First-principles data

According to r2SCAN meta-GGA, orthorhombic Ti$_{5}$N$_{6}$ in Cmme has a formation energy from the elements of -1.75 eV/atom.

At the r2SCAN meta-GGA level, K7LaIrTa7O24 in F222 shows a crystallographic density D$_{x}$ of 7.36 g cm⁻³, an energy relative to competing phases of 3 meV per atom and a cohesive energy of the solid of 6.37 eV/atom.

According to r²SCAN+U, the (10-2) surface plane of monoclinic MoTeO$_{6}$ in P2$_{1}$ has a surface energy σ of 0.88 J m⁻².

According to HSEsol, orthorhombic MgSi$_{2}$O$_{5}$ in Ima2 has a formation energy from the elements of -2.96 eV/atom.

According to the study of adsorption in the RPA (on RPBE's orbitals and structures), the (010) surface plane of orthorhombic Mg$_{4}$NbRh$_{4}$Ga in Cmmm (sites: 2) has a RPA site-preference energy of CO (top minus best other site) of 0.11 eV.

According to r²SCAN+rVV10, tetragonal TlPb$_{2}$BiTe$_{4}$ in P4/mmm has a shear modulus of elasticity of 23 GPa and an elastic modulus of 59 GPa.

According to r²SCAN+rVV10, the (103) surface of Y2HfS5 in Pnma has a surface energy σ of 0.89 J m⁻².

According to r2SCAN meta-GGA, tetragonal Na$_{2}$TiGeO$_{5}$ in P4/nmm has a shear modulus of elasticity of 48 GPa and an elastic modulus of 124 GPa.